Simulation summary

We ran DFT-HSE06 on Cl6MgMn (R3) and found that its calculated bandgap is 2.31 eV.
We ran DFT-HSE06 on Na3BiO3 (I-43m) and found that its calculated bandgap is 4.13 eV.